Calculated properties

Na2PbMnCl6 (R3), Au replacing Mn, 1 out of 4
functional: r2SCAN+rVV10
net spin moment of the cell: 16 μB
largest spin moment on one atom: 4.559 μB